Simulation summary

* α-quartz SiO2(0001) with 9.7 F per nm², etch step (*O)2SiF2 + FNO(g) → (*O)SiF3 + *ONO (FNO breaking the Si-O back bond), 1.44 nm² cell: r2SCAN+rVV10 change in surface-normal dipole per cell with products adsorbed vs. the pre-reaction surface (outward positive) 0.16 e Å
* reaction Zr(CH3)* → Zr* + CH3* on Si-terminated ZrSi2(021) (axes c < a < b): r2SCAN+rVV10//rev-vdW-DF2 (remark: the same calculation in rev-vdW-DF2 missed its lab check; an earlier saddle may be higher) ETS − EIS, with the adsorbed reactant as initial state 0.20 eV
* Al(CH3CH(CH2)CH3)2(CH2CHCH2) adsorbed on Al/Ni-terminated NiAl(110): rev-vdW-DF2 (remark: this method missed its lab check; some starts fell apart, so it may be short-lived) Ead (negative = bound) -1.59 eV, formation energy (reference species: Al(s), CH4(g), H2(g)) 6.89 eV
* oxygen interstitial close to the amorphous SiO2/amorphous InGaZnO4 interface, 1.1 Å into the amorphous InGaZnO4 from interface 2, bonded to 3 In at charge +2, bonded to 1 Ga + 2 Zn at charge -2: HSE06 (remark: one site in one model) total spin magnetisation in charge state -2 0.00 Bohr magnetons, nearest-neighbor distance of the O atom, to Ga, charge state -2 1.778 Å, IAO-based partial atomic charge on O at total charge -2 -1.18 e
* hafnon (hafnium(IV) silicate), P replacing O, in the growth that favours it most, with chemical potentials relative to the elements of 0 eV for P and -4.3 eV for O: r2SCAN with HSE06 band edges (remark: an unsure finite-size correction; not checked against measurements) E_f(q = +5, EF = E_VBM) -9.58 eV, E_f(q = +4, EF = E_VBM) -6.48 eV, E_f(q = +3, EF = E_VBM) -4.09 eV
* clean Co(0001), reaction CoCp2 → C10H9Co* + H* (by C-H scission; CoCp2 = bis(cyclopentadienyl)cobalt) at a full inhibitor layer of acetylacetone (enol) (bound by Hacac → C5H7O2* + ½ H2; 2.7 per nm²), less one molecule per cell,, 1.47 nm² cell: r2SCAN+rVV10 (remark: not checked against measurements; its electronic state is in doubt) ΔE‡ relative to the separated reactants -0.48 eV, reaction barrier from the adsorbed state 0.57 eV, TS energy on the inhibited surface relative to that on the uninhibited surface, each at its best site 0.52 eV, reaction energy with the products still adsorbed, referenced to the separated reactants -1.31 eV
* H2 on O-precovered Ru(10-15) (11.8 O/nm²), 1.35 nm² cell: r2SCAN+rVV10//rev-vdW-DF2 (remark: the same calculation in rev-vdW-DF2 missed its lab check on clean surfaces; it may split as it lands; the search may have missed a lower arrangement of the layer) adsorption energy relative to that on the clean surface (positive = destabilized) 0.21 eV
* La,Sc-codoped polar orthorhombic (Pca2_1) Hf0.5Zr0.5O2 with La on 3.12% and Sc on 3.12% of the cation sites and compensating vacancies on 1.56% of the O sites, stress-free, one quasi-random Hf15Zr15LaScO63 cell, single domain, axis 1 the long one and 3 along the polarization as counted from fluorite: r2SCAN+rVV10 (remark: not checked against measurements) piezoelectric stress constant e33 -1.52 C/m2, piezoelectric stress constant e31 -1.46 C/m2, piezoelectric stress constant e32 -1.76 C/m2, piezoelectric stress constant e15 -0.23 C/m2, piezoelectric stress constant e24 0.61 C/m2
* aluminium nitride (AlN), pair made of B replacing Al and O replacing N, in its lowest form at each charge: HSE06 (remark: not checked against measurements) E(−1/0) - E_VBM 5.06 eV, pressure coefficient of the (0/-1) charge transition level with respect to the valence band edge 16 meV/GPa, pressure coefficient of the (0/-1) transition level relative to the conduction band, as depth below the CBM 28 meV/GPa
* slab model of the orthorhombic Pca21 HfO2 (011) surface (free-standing, 6 cation layers), polar axis c, 1×2 cell, with 1 × (O²⁻ added on the positive face and O²⁻ taken off on the negative face) per 74 Å² cell: HSE06 on r2SCAN+rVV10 geometries (remark: this method missed its lab check; the k-mesh can miss a band edge) IP (bulk VBM, P⁺ surface) 6.97 eV, bulk-based ionization potential (IP) of the negative polar face 7.67 eV
* the gas-phase dissociative electron attachment e⁻ + MoOCl(OiPr) → MoOCl⁻ + OiPr: r2SCAN-D4//ωB97X-D3(BJ) (remark: not checked against measurements; a ground state's spin is unsure) thermochemical threshold Eth(0 K) 2.87 eV
* gold (Au), single vacancy, in the lowest form on its migration path: RPBE (remark: the same calculation in PBEsol missed its lab check) relaxation volume -7.7 Å3
* an extra F atom in amorphous W2N, mean over cells, without zero-point energy: RPBE on rescaled r2SCAN geometries (remark: not checked against measurements; a cell of the glass isn't fully settled; leaves out a cell with no converged saddle; for H in metallic glasses such barriers are mostly above the measured ones; a learned potential made the glass) permeation activation energy (per atom, referenced to gas-phase F2) 0.31 eV
* 4H-carborundum, pair made of a C-on-Si antisite and a Si vacancy defect, 4H polytype, charge -3, spin 1/2, on the hexagonal site of Si and the quasi-cubic site of Si, about Cs symmetry, nucleus: C with 1 C at 1.69 Å and 3 Si at 1.92 to 1.95 Å, 2.74 Å from the atom with the most spin: HSE06 isotropic ¹³C hyperfine coupling constant 24.0 MHz, b(¹³C) (where A∥ = a + 2b) 4.41 MHz, net spin within the atom's Voronoi cell 0.041 electrons, integrated s spin density inside the atomic PAW sphere 0.004 electrons, integrated p spin density inside the atomic PAW sphere 0.024 electrons
* reaction of adsorbed Mo(NH2)I to form adsorbed Mo(HI)(NH) at the molybdenum/nitrogen-terminated (001) face of beta-phase Mo2N: optB88-vdW//rev-vdW-DF2 (remark: this method puts whole depositions too far uphill; the program warned about an electronic state) energy of reaction with all species adsorbed separately 2.46 eV
* cubic carbon (C) (#227), substitutional Sc dopant, charge +1, no free-carrier scattering: HSE06 (partly with r2SCAN force constants) + T-matrix and Boltzmann transport (remark: the same calculation in r2SCAN missed its lab check on dopants that give free carriers; rough, as its electronic state depends on the k-points) n_defect for a 10% reduction in κL at 300 K 1.2e+18 cm^-3, n_defect for a 50% reduction in κL at 300 K 1.6e+19 cm^-3